DFT results

TM predicts that ordered Zr0.75Ti0.25TaSi [Amm2] (remark: doubtful: it includes the strain energy of another functional's geometry) has a mixing energy relative to ZrTaSi and TiTaSi in the I4/mmm structure of 13.13 meV per atom. r2SCAN gives BaRuCuGe2 [I-4m2] a ΔHf of -0.39 eV atom⁻¹. r2SCAN gives Na3TaSe3S [Cm] (remark: without LO-TO splitting) a highest phonon wavenumber at q = 0 (without LO–TO splitting) of 413 cm-1. r2SCAN+D3(BJ)+SOC predicts that ordered Ga1.5Al0.5NSb [Cm] (remark: doubtful: it includes the strain energy of another functional's geometry) has a ΔHf of -0.31 eV atom⁻¹. r2SCAN+D4 predicts that Cd7S4TeSe2 [Cm] has a ΔHf of -0.77 eV atom⁻¹. HSE06 gives ordered Zn0.25Cd0.75S0.25Se0.5Te0.25 [Cm] (under uniaxial strain of +3% in the [010] direction, other dimensions fixed) a calculated band gap of 1.40 eV. PBEsol gives Cu5Sn [R32] a ΔHf of 0.01 eV atom⁻¹. r2SCAN predicts that CdHg5Se3Te3 [P3m1] has a mean atomic volume of 32.5 Å^3/atom. r2SCAN+SOC gives ordered Mg3Si0.5Sn0.5 [Amm2] a density of states within about 0.2 eV of the Fermi energy of 0.346 states/eV per atom. PBEsol gives NbRuSi [P-6m2] a mean atomic volume of 14.6 Å^3/atom. HSE06 gives LuSc2N [R-3m] (remark: without LO-TO splitting) a highest phonon wavenumber at q = 0 (without LO–TO splitting) of 441 cm-1. PBEsol gives LaCoGa5 [P4/mmm] (remark: without LO-TO splitting) a highest phonon wavenumber at q = 0 (without LO–TO splitting) of 231 cm-1. optB86b-vdW gives ordered Sn0.375Si0.125Ge0.5 [Cm] (under 2 GPa) a calculated band gap of 0.00 eV. r2SCAN gives Sn3Pb5O12 [P1] (ε_biax = -0.5% in the (001) plane) a strain energy of 0.440 meV per atom and an avg. in-plane stress (+ = tension) of -0.856 GPa. SCAN predicts that ordered In0.75Al0.25P0.5Sb0.5 [Cmm2] (same cell size and shape as In3AlP2As2) has a calculated minimum direct band gap of 0.683 eV. PBEsol gives Mg8In [I4/mmm] (remark: without LO-TO splitting) a highest phonon wavenumber at q = 0 (without LO–TO splitting) of 224 cm-1. LDA gives TaRu3 [Pm-3m] a density of states within about 0.4 eV of the Fermi energy of 1.080 states/eV per atom. DD-r2SCANH predicts that Sr2MnSnO6 [I4/m] (ε_biax = +1.2% in the (001) plane) has a net magnetic moment μ of 0.30 Bohr magnetons per atom. optPBE-vdW predicts that PdGeS4 [P2/m] (under 2 GPa) (remark: doubtful: the gap is so narrow that the bands may be crossed or inverted) has a calculated band gap of 0.11 eV. r2SCAN predicts that TiGe [Imm2] (same cell size and shape as SnGe) has a mean nearest-neighbor separation of 2.521 Å and an average distance from the Ti site to its 4 nearest neighbors of 2.675 Å. r2SCAN gives K2CdGeS4 [C2] an ε(0) of 10.2. HSE06 predicts that B2Al2NAs3 [C2] has a calculated band gap of 0.58 eV. AM05 gives CaNi2As2 [P-3m1] a mean atomic volume of 17.5 Å^3/atom. r2SCAN predicts that Ca2Pd3Au [R-3m] has a ΔHf of -0.75 eV atom⁻¹.